Compound	Space group	System	Functional	Remark	Highest Γ-point phonon frequency [cm⁻¹]	experiment
TaNb4TiC3	Cm	-	SevenNet-0 (machine-learned potential)	without LO-TO splitting	619	-
monoclinic La4 P2 Se1 V1	#10	-	HSE06 hybrid DFT	not the ground state; without LO-TO splitting	262	-
rhombohedral Co1 O2 Pt1	#166	[0001] axis strained uniaxially by -1.5%	DFT (PBEsol)	without LO-TO splitting	744	unstrained Co1 O2 Pt1 (delafossite, R-3m): highest zone-centre phonon = 728 cm⁻¹ (A1g, highest of Raman-active modes only, Raman scattering)
monoclinic C4 F12 O5 Sb2	#15	4 GPa	r2SCAN+D3(BJ)	without LO-TO splitting	1665	-
rhombohedral Na1 O6 Sc1 Sn2	#146	-	DFT (PBEsol)	without LO-TO splitting	686	-
cubic Al1 Nb1 O6 Pb2	#225	-	vdW-DF2	without LO-TO splitting	741	-
tetragonal Fe1 Ir3 Mn4	#139	-	DFT (PBEsol)	without LO-TO splitting	304	-
monoclinic C8H8BrNO2	#4	-	r2SCAN+D3(BJ)	without LO-TO splitting	3622	-
tetragonal Ag1 Gd1 O1 S1	#129	-	DFT (PBEsol)	without LO-TO splitting	489	-
MgZrIrRh	P-42m	-	MACE-MPA-0 (machine-learned potential)	without LO-TO splitting	324	-
orthorhombic Fe2 Ir5 Si1	#55	-	DFT (PBEsol)	not the ground state; without LO-TO splitting	399	-
cubic Ga3 Y1	#221	(001) biaxial strain, ε = -3%	PET-MAD-S 1.6 (machine-learned potential)	without LO-TO splitting	217	-
trigonal Hg1 S2 Sn1	#156	-	PET-OMat-S (machine-learned potential)	without LO-TO splitting	343	-
cubic Ag1 Cl6 Fr2	#225	-	PET-MAD-S 1.6 (machine-learned potential)	without LO-TO splitting	260	-
tetragonal Pd1 Ta1	#123	-	HSE06 hybrid DFT	without LO-TO splitting	178	-
tetragonal Co2 In1 Ni1	#123	-	HSEsol	without LO-TO splitting	255	-
Nb2Ge3	C2/m	-	PET-OMat-S (machine-learned potential)	without LO-TO splitting	268	-
triclinic C4H6Cl10Sn4	#2	-	rVV10	without LO-TO splitting	3034	-
trigonal Cl6 In2 Zr1	#162	-	rev-vdW-DF2	without LO-TO splitting	300	-
trigonal ordered LiTaSe0.5S1.5	#156	-	DFT (PBEsol)	without LO-TO splitting	452	-
tetragonal ordered Ba0.5Sr0.5TaO3	#123	-	MACE-MPA-0 (machine-learned potential)	without LO-TO splitting	568	-
L10 NiFe	#123	[110] axis strained uniaxially by +1.5%	r2SCAN meta-GGA	without LO-TO splitting	306	-
rhombohedral Br2 H1 K1	#166	-	HISS	without LO-TO splitting	702	-
hexagonal C3 Cd1 Ti4	#194	-	PET-OMAD-S (machine-learned potential)	without LO-TO splitting	669	-